compound  space group  case  functional  remark  (σ/τ)/(σ/τ)_bulk at equal constant τ
Al$_3$Sc  Pm-3m  freestanding 0.71 nm (111) film, 3 atomic layers, with 3.5 F atoms/nm² adsorbed in an ordered layer on the top face, 300 K, current along [10-1]  PBEsol on rescaled r2SCAN geometries  not checked against measurements; very sensitive to the Fermi level  0.226